Crystal	Symmetry	Theory	Result
Zn2GaV3O11	P-1	r2SCAN	number of electrons in occupied 3d states per Zn atom 9.9; VBM-referenced center of mass of the occupied Zn 3d partial DOS -4.06 eV; number of electrons in occupied 4s states per Ga atom 0.5; VBM-referenced center of mass of the occupied Ga 4s partial DOS -6.19 eV; number of electrons in occupied 4p states per Ga atom 0.7; VBM-referenced center of mass of the occupied Ga 4p partial DOS -4.20 eV
UCo6Ge6	P6/mmm	r2SCAN	number of electrons in occupied 4s states per Ge atom 1.4; normalized first moment of the occupied Ge 4s projected density of states about EF -9.22 eV; number of electrons in occupied 4p states per Ge atom 2.7; normalized first moment of the occupied Ge 4p projected density of states about EF -4.16 eV
Pa7Te	Fm-3m	r2SCAN	number of electrons in occupied 5p states per Te atom 3.5; normalized first moment of the occupied Te 5p projected density of states about EF -4.84 eV
HfTiMn2Ir2Al2	P-4m2	r2SCAN	number of electrons in occupied 5d states per Ir atom 8.0; VBM-referenced center of mass of the occupied Ir 5d partial DOS -3.52 eV; number of electrons in occupied 3p states per Al atom 2.6; VBM-referenced center of mass of the occupied Al 3p partial DOS -3.66 eV
CrAl3	I4/mmm	r2SCAN	number of electrons in occupied 3d states per Cr atom 5.3; normalized first moment of the occupied Cr 3d projected density of states about EF -1.84 eV; number of electrons in occupied 3p states per Al atom 2.2; normalized first moment of the occupied Al 3p projected density of states about EF -4.08 eV
K2RaSnPo4	I-42m	r²SCAN+rVV10	number of electrons in occupied 6p states per Po atom 4.8; VBM-referenced center of mass of the occupied Po 6p partial DOS -1.46 eV
BaAgSbSe3	C2/c	r²SCAN+rVV10	number of electrons in occupied 5p states per Sb atom 2.7; number of electrons in occupied 4p states per Se atom 4.9; VBM-referenced center of mass of the occupied Se 4p partial DOS -2.48 eV
ScMgCuGa	F-43m	r2SCAN	number of electrons in occupied 3d states per Sc atom 2.1; normalized first moment of the occupied Sc 3d projected density of states about EF -2.08 eV; number of electrons in occupied 3d states per Cu atom 9.8; normalized first moment of the occupied Cu 3d projected density of states about EF -3.25 eV; number of electrons in occupied 4s states per Ga atom 1.4; normalized first moment of the occupied Ga 4s projected density of states about EF -6.79 eV
EuZnH4	Pnma	r2SCAN	number of electrons in occupied 1s states per H atom 1.3; VBM-referenced center of mass of the occupied H 1s partial DOS -5.07 eV
ScSi2	Cmcm	r2SCAN	number of electrons in occupied 3d states per Sc atom 2.1; normalized first moment of the occupied Sc 3d projected density of states about EF -2.03 eV; number of electrons in occupied 3p states per Si atom 2.8; normalized first moment of the occupied Si 3p projected density of states about EF -3.23 eV
Cr2Pt9Sb	P4/mmm	r2SCAN	number of electrons in occupied 5p states per Sb atom 3.1; normalized first moment of the occupied Sb 5p projected density of states about EF -5.89 eV
Ca2ZrSi4O12	P2_1/m	r2SCAN	number of electrons in occupied 4d states per Zr atom 1.7; VBM-referenced center of mass of the occupied Zr 4d partial DOS -3.31 eV; number of electrons in occupied 3p states per Si atom 0.9; VBM-referenced center of mass of the occupied Si 3p partial DOS -4.23 eV; number of electrons in occupied 2p states per O atom 5.2; VBM-referenced center of mass of the occupied O 2p partial DOS -2.43 eV